HF/Ir(111) | rev-vdW-DF2 (remark: this method missed its lab check) | chemisorption or physisorption energy (negative if bound) -0.17 eV
Cl-doped β-Ga₂O₃ (C2/m, 5.56% of O sites substituted, 3.2×10²¹ cm⁻³), periodic array of neutral dopants, site beside 3 Ga (1 of them tetrahedral), at the undoped r2SCAN lattice, no spin-orbit coupling | TASK on r2SCAN geometries (remark: the same calculation in HSE06 missed its lab check) | calculated host band gap change from the same number of free electrons alone (jellium countercharge, no dopant atoms) -0.112 eV | shift of the absorption edge to higher energy in the dopant-free host with the same number of extra electrons in jellium 1.733 eV | Drude effective mass of the pure host with as many conduction electrons on a homogeneous positive background 0.593 m_e | unscreened plasma frequency of the undoped host with the same number of electrons in a jellium background 2.72 eV
HfO₂ on In₃GaZn₂O₈ (both amorphous), Hf atom (bonded to 6 O at 1.98 to 2.51 Å; 2.5 Å from the defect's centre; 2.5 Å into the amorphous HfO2 from the interface) at interstitial H (charge +1; 0.2 Å into the amorphous HfO2 from the interface) in a stack | HSE06 ΔSCF (remark: atoms' shifts narrowly missed their lab check; one small model of the interface; the frozen core made Hf's shifts 21% too large in test molecules) | Hf 4f core-level shift with respect to the mean binding energy in the interior of a-HfO₂ without the defect 0.68 eV
CH₃C(O)NC* + O* → CH₂C(O)NC* + OH* on Ru(101̄5) | optB88-vdW//rev-vdW-DF2 (remark: the same calculation in rev-vdW-DF2 missed its lab check; the barrier may be too low, as DFT didn't follow the whole path) | activation barrier from reactants adsorbed at infinite separation 1.46 eV
initially bare diamond(100), with symmetric dimers (2×1), after adsorbing 19.8 F per nm², removal of one surface atom as CF3(g), 1.01 nm² cell | RPBE//r2SCAN+rVV10 (remark: not checked against measurements; a rebuilt layer, which a real surface needn't reach; an upper bound; r2SCAN+rVV10's magnetism here may be an artefact; this coverage is unstable against its neighbours, or a lower structure was missed) | energy cost of removal at the easiest site found, with any ligands abstracted from the surface -0.32 eV
diffusion of the pair of substitutional Al and a vacancy on Ti sites along the Σ3 (112)[1-10] symmetric tilt grain boundary in rock-salt TiN | RPBE (remark: not checked against measurements) | defect segregation energy with respect to bulk TiN (negative = bound) -0.45 eV
HF on Si-terminated Mo₅Si₃(110) | optB88-vdW//rev-vdW-DF2 (remark: the same calculation in rev-vdW-DF2 missed its lab check) | chemisorption or physisorption energy (negative if bound) -0.23 eV
α-quartz SiO₂ (space group P3₂21, no. 154), P_{O} center, minimum-energy configuration at every charge state | DD-r2SCAN (remark: not checked against measurements) | P_min (q = -1, EF at VBM), lowest principal value of the elastic dipole tensor Pij (P > 0 for expansion) 2.0 eV | intermediate principal value of the elastic dipole tensor (positive = expansive) for charge state -1, Fermi level at the VBM 5.7 eV | largest principal value of the elastic dipole tensor in charge state -1 with the Fermi level at the VBM (positive for lattice expansion) 12.9 eV
cubic AlAs, Auᵢ center | DD-RSH-CAM (remark: a lower state may be missing; a charge may not be stable; this method missed its lab check on levels) | ZPL (h⁺ capture at q = 0) 1.72 eV | relaxation energy for hole capture in charge state 0 0.32 eV | average phonon energy ⟨ħω⟩ for hole trapping at a defect of charge 0 29 meV | classical activation barrier to radiationless hole capture at a centre of charge 0 1.51 eV | emission peak energy for radiative hole capture in charge state 0 1.40 eV | PL FWHM (300 K, hole capture, initial charge 0) 0.32 eV
amorphous InGaZnO4 of low density (5.53 g/cm³), O atom (neighbours In at 2.15 Å (which has 4 O), In at 2.16 Å (6 O), Zn at 2.27 Å (5 O), In at 2.29 Å (5 O); 3.55 Å from the defect) at an O vacancy holding one H (charge 0; as H on metal; the missing O was bonded to 2 In and 1 Ga; nearest metals Ga at 1.7 Å, In at 2.6 Å, Ga at 2.9 Å, Zn at 3.2 Å and Ga at 3.5 Å) | LAK on r2SCAN geometries (remark: not checked against measurements; a learned potential made the glass; it may ionize in a larger cell; this form is never the stable one in HSE06) | ¹⁷O Fermi contact term -78.0 MHz | ¹⁷O hyperfine tensor eigenvalue closest to zero -69.0 MHz | ¹⁷O HFC tensor principal value of intermediate magnitude -70.0 MHz | principal ¹⁷O HFCC (largest in magnitude) -95.0 MHz
hydroxylated α-Al₂O₃(0001) slab carrying 15.3 bridging OH groups per square nanometer of surface, C atom (in C4H12NSi; bonded to 3 H and N; one of 2 alike) of the adsorbed product of the step O-H* + SiMe2(NMe2)2 → O-SiMe2(NMe2)* + HNMe2, at a coverage of 0.73/nm² | HSE06 ΔSCF on r2SCAN+rVV10 geometries (remark: its lab check passed, but had no case like this; the product may have lower forms) | binding energy Eb of the carbon 1s level with respect to the vacuum level of the surface without adsorbates (calibrated to one measured line) 290.17 eV
free-standing (10-11) film of 3 cation layers cut from hexagonal (P-3m1) La2O3, indices defined for lattice constants 3.9, 3.9, 6.1 Å, nothing adsorbed | r2SCAN+rVV10 (remark: not checked against measurements; the film left that phase as it relaxed, and what it became depends on the search) | mean cation–O bond length for 3-coordinate O on the lower-vacuum-level side 2.35 Å | avg. O Bader charge (bound to 3 cations, lower-E_vac face) -1.37 e | mean cation–O bond length for 4-coordinate O on the lower-vacuum-level side 2.45 Å | avg. O Bader charge (bound to 4 cations, lower-E_vac face) -1.35 e